Calculated properties

With r2SCAN+rVV10, we obtain for a substrate-free Hf$_{0.5}$Zr$_{0.5}$O$_2$ film 6 cation layers thick, cut parallel to the (110) plane of the tetragonal P42/nmc crystal (orientation given in the axes of a 3.6 × 3.6 × 5.2 Å cell, Hf planes alternating with Zr planes, 4 H$_2$O per surface, in-plane cell area 26 Å²) (remark: this method missed its lab check; the bare film is only metastable) a ΔE$_{ads}$ per H$_2$O vs. the bare slab (exothermic if negative) of -1.378 eV.
With LDA on r2SCAN+rVV10 geometries, we obtain for a free-standing (100) slab of antipolar orthorhombic (Pbca) ZrO$_2$ with 6 cation layers (indexed with a = 10.1 Å, b = 5.3 Å, c = 5.1 Å, coverage of 2 HCl per 27 Å² on each surface) (remark: not checked against measurements; the bare film is only metastable) a ΔE$_{ads}$ per HCl vs. the bare slab (exothermic if negative) of -2.086 eV.